Formula, Case, Functional, Remark, Mean energy of the lowest Ti d level in the conduction band above the valence band edge [eV], "E_d,min − E_V for the lowest Ti d level in the conduction band [eV]", "Upper edge of the lowest Ti d resonance inside the conduction band, referenced to the VBM [eV]", Lowest CB Ti d level occupation [%], Localisation on the Ti atom of the lowest Ti d band in the conduction band [%]
InGaZnO4 (R3m) with Ti on 4% of the Zn sites (4.9×10²⁰ cm⁻³), "crystal with Ga and Zn in separate layers, periodic array of neutral dopants, at the undoped r2SCAN lattice, no spin-orbit coupling", LAK on r2SCAN geometries, not checked against measurements, 3.51, 3.49, 3.54, 0.0, 79